DFT results

Formula	Space group	Functional	Volume per atom [Å³ per atom]
Cr2GaC MAX phase	-	GGA-PBEsol	10.8
Cu6Zn3As4S12	P1	r²SCAN	19.1
Mn2GaC MAX phase	P63/mmc	r²SCAN	11.3
Mn6AlSi	C2/m	r²SCAN	13.3